{"formula": "gas-phase dissociative electron attachment e⁻ + Co(CO)(NO)(CNMe) → Co(CO)(CNMe) + NO⁻", "case": "CNMe: methyl isocyanide", "xc": "CCSD(T)//ωB97X-D3(BJ)", "remark": "not checked against measurements; some of this molecule's thresholds have a large triples correction", "thermochemical threshold at 0 K [eV]": 1.69}
{"formula": "gas-phase dissociative ionization e⁻ + Zr(OMe)4(PH3) → Zr(OMe)4⁺ + PH3 + 2 e⁻", "xc": "r²SCAN-D4//ωB97X-D3(BJ)", "remark": "not checked against measurements", "thermochemical threshold at 0 K [eV]": 8.77}
{"formula": "the gas-phase dissociative ionization e⁻ + Ti(vinyl)(NMe2)3 → Ti(NMe2)3 + C2H3⁺ + 2 e⁻", "xc": "ωB97M-V//ωB97X-D3(BJ)", "remark": "not checked against measurements", "thermochemical threshold at 0 K [eV]": 11.54}
{"formula": "gas-phase dissociative ionization e⁻ + In(NH2)(NHtBu)2 → In(NH2)(NHtBu)⁺ + NHtBu + 2 e⁻", "xc": "B2GP-PLYP-D3(BJ)//ωB97X-D3(BJ)", "remark": "not checked against measurements", "thermochemical threshold at 0 K [eV]": 9.07}
{"formula": "the gas-phase dissociative ionization e⁻ + TiCl3(hfac) → TiCl2(hfac) + Cl⁺ + 2 e⁻", "case": "hfac: hexafluoroacetylacetonato", "xc": "r²SCAN-D4//ωB97X-D3(BJ)", "remark": "not checked against measurements", "thermochemical threshold at 0 K [eV]": 16.13}
{"formula": "gas-phase ion-pair formation e⁻ + Sb(tBu)Cl2 → Sb(tBu)Cl⁺ + Cl⁻ + e⁻", "xc": "B2GP-PLYP-D3(BJ)//ωB97X-D3(BJ)", "remark": "not checked against measurements", "thermochemical threshold at 0 K [eV]": 7.57}
{"formula": "gas-phase dissociative electron attachment e⁻ + Pt(CO)2(NCMe) → Pt(CO)(NCMe)⁻ (rearranged) + CO", "case": "NCMe: acetonitrile", "xc": "CCSD(T)//ωB97X-D3(BJ)", "remark": "not checked against measurements", "thermochemical threshold at 0 K [eV]": 0.04}
{"formula": "gas-phase dissociative ionization e⁻ + SiEt(NMe2)2 → SiEt(NMe2) + NMe2⁺ (rearranged) + 2 e⁻", "xc": "r²SCAN-D4//ωB97X-D3(BJ)", "remark": "not checked against measurements", "thermochemical threshold at 0 K [eV]": 8.27}
{"formula": "gas-phase dissociative electron attachment e⁻ + SnMe3(iPr) → SnMe3 + iPr⁻", "xc": "CCSD(T)//ωB97X-D3(BJ)", "remark": "not checked against measurements", "thermochemical threshold at 0 K [eV]": 2.97}
{"formula": "gas-phase dissociative electron attachment e⁻ + SbH(NEtMe)2 → Sb(NEtMe)2 + H⁻", "xc": "PBE0-D3(BJ)//ωB97X-D3(BJ)", "remark": "not checked against measurements", "thermochemical threshold at 0 K [eV]": 2.01}
{"formula": "gas-phase ion-pair formation e⁻ + LaCl2(OSiMe3) → LaCl2⁺ + OSiMe3⁻ + e⁻", "xc": "B2GP-PLYP-D3(BJ)//ωB97X-D3(BJ)", "remark": "not checked against measurements", "thermochemical threshold at 0 K [eV]": 8.78}
{"formula": "dissociative ionization of gaseous Mn(CO)4 to Mn(CO)3⁺ + CO + 2e⁻ by electron impact", "xc": "CCSD(T)//ωB97X-D3(BJ)", "remark": "not checked against measurements; a large triples correction; a ground state's spin is unsure", "thermochemical threshold at 0 K [eV]": 8.02}
{"formula": "gas-phase dissociative electron attachment e⁻ + Sb(OH)(OiPr)2 → Sb(OiPr)2⁻ + OH", "xc": "r²SCAN-D4//ωB97X-D3(BJ)", "remark": "not checked against measurements", "thermochemical threshold at 0 K [eV]": 2.56}
{"formula": "gas-phase dissociative electron attachment e⁻ + Pt(OH)(Me-amd) → Pt(Me-amd) + OH⁻", "case": "Me-amd: N,N'-dimethylacetamidinato", "xc": "ωB97M-V//ωB97X-D3(BJ)", "remark": "not checked against measurements", "thermochemical threshold at 0 K [eV]": 2.40}
{"formula": "gas-phase ion-pair formation e⁻ + BMe2(acac) → BMe2⁺ + acac⁻ + e⁻", "case": "acac: acetylacetonato", "xc": "CCSD(T)//ωB97X-D3(BJ)", "remark": "not checked against measurements", "thermochemical threshold at 0 K [eV]": 8.96}
{"formula": "the gas-phase dissociative ionization e⁻ + W(CO)5(NMe3) → W(CO)5⁺ + NMe3 + 2 e⁻", "xc": "r²SCAN-D4//ωB97X-D3(BJ)", "remark": "not checked against measurements", "thermochemical threshold at 0 K [eV]": 10.08}
{"formula": "gas-phase ion-pair formation e⁻ + MgCp(tBu) → Mg(tBu)⁺ + Cp⁻ + e⁻", "xc": "B2GP-PLYP-D3(BJ)//ωB97X-D3(BJ)", "remark": "not checked against measurements", "thermochemical threshold at 0 K [eV]": 7.90}
{"formula": "the gas-phase dissociative ionization e⁻ + GeF4(PH3) → GeF3(PH3) + F⁺ + 2 e⁻", "xc": "CCSD(T)//ωB97X-D3(BJ)", "remark": "not checked against measurements", "thermochemical threshold at 0 K [eV]": 22.56}
{"formula": "gas-phase dissociative ionization e⁻ + InCl2(hmds) → InCl(hmds) + Cl⁺ + 2 e⁻", "case": "hmds: bis(trimethylsilyl)amido", "xc": "PBE0-D3(BJ)//ωB97X-D3(BJ)", "remark": "not checked against measurements", "thermochemical threshold at 0 K [eV]": 16.80}
{"formula": "gas-phase ion-pair formation e⁻ + PMe2(SiMe3) → PMe(SiMe3)⁺ (rearranged) + CH3⁻ + e⁻", "xc": "CCSD(T)//ωB97X-D3(BJ)", "remark": "not checked against measurements", "thermochemical threshold at 0 K [eV]": 10.05}
{"formula": "gas-phase dissociative ionization e⁻ + CoCp(NMe3) → Co(NMe3)⁺ + Cp + 2 e⁻", "xc": "ωB97M-V//ωB97X-D3(BJ)", "remark": "not checked against measurements", "thermochemical threshold at 0 K [eV]": 9.13}
{"formula": "the gas-phase dissociative electron attachment e⁻ + WCl5(OtBu) → WCl4(OtBu) + Cl⁻", "xc": "PBE0-D3(BJ)//ωB97X-D3(BJ)", "remark": "not checked against measurements", "thermochemical threshold at 0 K [eV]": -1.17}
{"formula": "gas-phase dissociative ionization e⁻ + Sn(iPr)(NMe2) → Sn(iPr) + NMe2⁺ (rearranged) + 2 e⁻", "xc": "r²SCAN-D4//ωB97X-D3(BJ)", "remark": "not checked against measurements", "thermochemical threshold at 0 K [eV]": 8.57}
{"formula": "gas-phase dissociative ionization e⁻ + MgCp(iPr) → Mg(iPr)⁺ + Cp + 2 e⁻", "xc": "ωB97M-V//ωB97X-D3(BJ)", "remark": "not checked against measurements", "thermochemical threshold at 0 K [eV]": 9.86}
{"formula": "gas-phase dissociative electron attachment e⁻ + Ni(CO)3(NCMe) → Ni(CO)2(NCMe)⁻ + CO", "case": "NCMe: acetonitrile", "xc": "B2GP-PLYP-D3(BJ)//ωB97X-D3(BJ)", "remark": "not checked against measurements; the double hybrid and the other functionals disagree", "thermochemical threshold at 0 K [eV]": 1.57}
{"formula": "gas-phase dissociative ionization e⁻ + Cu(nacnac)(N2) → Cu(N2)⁺ + nacnac + 2 e⁻", "case": "nacnac: N,N'-dimethyl-2,4-pentanediiminato", "xc": "PBE0-D3(BJ)//ωB97X-D3(BJ)", "remark": "not checked against measurements", "thermochemical threshold at 0 K [eV]": 10.90}
{"formula": "gas-phase dissociative ionization e⁻ + NbCl4(OiPr) → NbCl3(OiPr)⁺ + Cl + 2 e⁻", "xc": "ωB97M-V//ωB97X-D3(BJ)", "remark": "not checked against measurements", "thermochemical threshold at 0 K [eV]": 10.03}
{"formula": "the gas-phase ion-pair formation e⁻ + Hf(NHMe)(NMe2)3 → Hf(NMe2)3⁺ + NHMe⁻ + e⁻", "xc": "ωB97M-V//ωB97X-D3(BJ)", "remark": "not checked against measurements", "thermochemical threshold at 0 K [eV]": 9.21}
{"formula": "gas-phase electron-impact dissociative ionization C2F5CH2OH + e⁻ → H⁺ + CF3CF2CH2O + 2e⁻", "case": "parent molecule: 2,2,3,3,3-pentafluoro-1-propanol", "xc": "CCSD(T)//ωB97X-D3(BJ)", "thermochemical threshold at 0 K [eV]": 18.16}
{"formula": "gas-phase dissociative electron attachment e⁻ + ZrCl4(NCMe) → ZrCl3(NCMe) + Cl⁻", "case": "NCMe: acetonitrile", "xc": "PBE0-D3(BJ)//ωB97X-D3(BJ)", "remark": "not checked against measurements", "thermochemical threshold at 0 K [eV]": 0.79}
{"formula": "gas-phase dissociative ionization e⁻ + TeH(OtBu) → TeH + OtBu⁺ (rearranged) + 2 e⁻", "xc": "CCSD(T)//ωB97X-D3(BJ)", "remark": "not checked against measurements", "thermochemical threshold at 0 K [eV]": 8.09}
{"formula": "gas-phase dissociative ionization e⁻ + CoCp(CO)(thf) → CoCp(CO)⁺ + THF + 2 e⁻", "case": "thf: tetrahydrofuran", "xc": "ωB97M-V//ωB97X-D3(BJ)", "remark": "not checked against measurements; a ground state's spin is unsure", "thermochemical threshold at 0 K [eV]": 7.69}